Computed values

r2SCAN meta-GGA run on Au3 Ca2 Ga5 in Ibam finished: ΔH_f = -0.58 eV atom⁻¹
r2SCAN meta-GGA run on Al1 Au1 Sc1 Zn1 in F-43m finished: DOS at E_F with SOC = 0.27 per eV per atom